CrSbO4 [#14] by r2SCAN+U → largest atomic moment 2.43 μB, magnetisation 0.00 T, lead of parallel spins over the best other order -8.5 meV per magnetic atom